Cu at the Rh position (14-fold site) in tetragonal Sc2FeRh5B2 in P4/mbm, no. 127 (substituted fraction x = 1/20) was studied in DFT-r2SCAN (remark: doubtful: it includes the strain energy of another functional's geometry), where its substitution energy equals 1.57 eV. Pt at the Au position (6-fold site) in orthorhombic Au7ZnIn2Sb2 in Fmmm, no. 69 (substituted fraction x = 1/14) was studied in DFT-r2SCAN, where its substitution energy equals -0.75 eV. Mg at the Cd position in cubic perovskite CsCdF3 in Pm-3m, no. 221 (substituted fraction x = 1/7) was studied in DFT-r2SCAN, where its substitution energy equals -3.90 eV. Within DFT-r2SCAN, P at the O position (next to 2 Ir and 1 Mg) in orthorhombic MgIrO4 in Pnc2, no. 30 (substituted fraction x = 1/16) (remark: doubtful) is found to have a substitution energy of 1.37 eV. Al at the Sb position (site 1 of 2) in tetragonal Ca8BiSb5 in I-4, no. 82 (substituted fraction x = 1/10) was studied in PET-OMAD-S (machine-learned potential), where its substitution energy equals 2.27 eV. Within BEEF-vdW, Ga at the In position (site 3 of 6) in triclinic In6AsSb5 in P1, no. 1 (substituted fraction x = 1/18) (remark: doubtful: it includes the strain energy of another functional's geometry) is found to have a substitution energy of -0.12 eV. P at the Si position (site 1 of 5) in monoclinic Ge8Si5C3 in Cm, no. 8 (substituted fraction x = 1/15) was studied in r2SCAN+SOC (remark: doubtful: it includes the strain energy of another functional's geometry), where its substitution energy equals 0.19 eV. Within DFT-HSE06, Si substituting for Al in Hf4AlGe7 in C2 (1 in 4) is found to have a substitution energy of 0.24 eV. Ge at the As position (site 1 of 4) in orthorhombic ordered GaAs0.625Sb0.375 in Pmm2, no. 25 (substituted fraction x = 1/10) was studied in DFT-PBEsol, where its substitution energy equals 0.81 eV. Within r2SCAN+D3(BJ), In at the Si position in orthorhombic BeSiN2 (substituted fraction x = 1/8) (remark: doubtful: it includes the strain energy of another functional's geometry) is found to have a substitution energy of 6.80 eV. Within r2SCAN+D3(BJ)-ATM+SOC, Ba at the Sr position in orthorhombic SrSnO3 in Pnma, no. 62 (substituted fraction x = 1/8) is found to have a substitution energy of 0.34 eV. Zn substituting for Si (next to 3 Co, 4 Hf, 1 Nb and 1 Si) in HfNbCoSi2 in C2/m (1 in 12) was studied in r2SCAN+SOC (remark: doubtful: it includes the strain energy of another functional's geometry), where its substitution energy equals 1.89 eV. Within DFT-PBEsol, Sn substituting for Sb in Ca3SbBr3 in Pm-3m (1 in 4) is found to have a substitution energy of 2.13 eV. S at the Se position (site 2 of 2) in rhombohedral NaCrSe2 in R3m, no. 160 (substituted fraction x = 1/14) was studied in DFT-r2SCAN, where its substitution energy equals -0.28 eV. Be substituting for Cu in CuPN2 in I-42d (1 in 8) was studied in DFT (LDA) (remark: doubtful: it includes the strain energy of another functional's geometry), where its substitution energy equals 0.23 eV. Within DFT-r2SCAN, Bi at the Te position (site 5 of 7) in triclinic MgCd5HgTe7 in P1, no. 1 (substituted fraction x = 1/14) is found to have a substitution energy of 2.09 eV.